Calculated properties

Formula & Space group & Case & Theory & Remark & Core-level Ge 2p binding-energy shift (relative to the perfect crystal) [eV] \\
\hline
diamond-cubic Ge & Fd-3m & In on Ge's site next to interstitial H, at the measured lattice, charge 0, atom: Ge with 3 Ge at 2.42 to 2.44 Å and 1 In at 2.52 Å, 2.5 Å from the defect & PBEsol ΔSCF on r2SCAN geometries & such values missed their lab check; one k-point can split like atoms by about 0.3 eV; less sure, as charge may have moved towards the hole & -0.28 \\
alpha-quartz germanium oxide & - & H_i-Hf_Ge pair, charge +1, atom: Ge with 4 O at 1.72 to 1.83 Å, 2.3 Å from the defect & PBEsol ΔSCF on r2SCAN geometries & such values missed their lab check & 1.09 \\